{"compound": "Ba1 Pt1 Zn3", "space_group": "Pm3̄m", "method": "MACE-MPA-0 (machine-learned potential)", "Voigt–Reuss–Hill shear modulus [GPa]": 28.01, "isotropic Young's modulus in the Voigt–Reuss–Hill (VRH) scheme [GPa]": 73.12, "elastic stiffness c11 [GPa]": 158.2, "elastic stiffness c12 [GPa]": 14.77, "elastic stiffness c44 [GPa]": 13.11, "isotropic Poisson ratio (VRH)": 0.305}
{"compound": "FePd3Ni4", "space_group": "I4/mmm", "method": "PET-OMat-S (machine-learned potential)", "elastic stiffness c44 [GPa]": 106.7, "isotropic Poisson ratio (VRH)": 0.308, "longitudinal sound velocity vl (polycrystalline) [km s⁻¹]": 5.257, "speed of sound (shear waves, polycrystal) [km s⁻¹]": 2.768, "Debye temperature derived from elastic moduli [K]": 394.9}
{"compound": "O6 Sc1 Y3", "space_group": "R3̄", "method": "MACE-MPA-0 (machine-learned potential)", "E_form [eV per atom]": -3.7}
{"compound": "Mg4 S1 Se2 Te1", "space_group": "I4̄2m", "method": "HSE06", "calculated band gap [eV]": 3.4}
{"compound": "SrAu2ZnSn", "space_group": "F222", "system": "F222 order", "method": "PET-OMat-S (machine-learned potential)", "volume [Å3/atom]": 24}
{"compound": "Cd1 O8 Zn7", "space_group": "P3m1", "method": "MACE-MPA-0+D3(BJ) (machine-learned potential)", "E_form [eV per atom]": -1.5}
{"compound": "Cd2 Ga1 Zr1", "space_group": "I4/mmm", "method": "PBEsol", "volume [Å3/atom]": 19}
{"compound": "Ag2 Mg1 Zn6", "space_group": "C2/m", "method": "r2SCAN+SOC", "D(E) averaged from about 0.2 eV below to about 0.2 eV above EF [states/eV per atom]": 0.236}
{"compound": "Co3 Mn2 Si1", "space_group": "P6₃/mmc", "method": "PET-OMat-S (machine-learned potential)", "elastic stiffness c44 [GPa]": 58.23, "isotropic Poisson ratio (VRH)": 0.311, "longitudinal sound velocity vl (polycrystalline) [km s⁻¹]": 5.244, "speed of sound (shear waves, polycrystal) [km s⁻¹]": 2.746, "Debye temperature derived from elastic moduli [K]": 400.5}
{"compound": "Sb4 Sr1", "space_group": "P2₁/c", "method": "PBEsol", "calculated minimum direct energy gap [eV]": 0.454}
{"compound": "As1 Li2 S4 Tl1", "space_group": "I4̄2m", "system": "(100) in-plane biaxial strain of +0.5%", "method": "HSE06", "optical absorption threshold at 10 per micron [eV]": 3.713, "reflectance at 589 nm [%]": 17.12, "refractive index at a wavelength of 589 nm": 2.411, "Im(ñ) at 589 nm": 0.000, "refractive index at a wavelength of 193 nm": 2.287, "Im(ñ) at 193 nm": 1.268}
{"compound": "carbon disulfide (CS₂)", "space_group": "Cmce", "system": "at p = 1 GPa", "method": "HSE06+D3", "calculated minimum direct energy gap [eV]": 3.864, "hole effective mass mh* harmonically averaged over directions [m0]": 1.149, "median optical transition energy [eV]": 5.262}
{"compound": "C₁₃H₉BrN₂O₂Se", "space_group": "P2₁/c", "method": "r2SCAN+D3(BJ)", "ρ [g/cm^3]": 2.098, "avg. NN distance rNN [Å]": 1.232, "a [Å]": 4.160, "length of lattice vector b [Å]": 28.69, "c-axis length [Å]": 10.26, "cell angle beta (conventional cell) [degrees]": 96.47}
{"compound": "Pb3HgZnS5", "space_group": "R3m", "method": "r²SCAN", "volume [Å3/atom]": 29}
{"compound": "ZrS2", "space_group": "R-3m", "method": "rev-vdW-DF2", "elastic stiffness c33 [GPa]": 34.41, "elastic stiffness c44 [GPa]": 3.34, "isotropic Poisson ratio (VRH)": 0.287}
{"compound": "WSO6", "space_group": "Cmmm", "method": "MACE-MPA-0 (machine-learned potential)", "remark": "without LO-TO splitting", "highest phonon wavenumber at q = 0 (without LO–TO splitting) [cm⁻¹]": 945}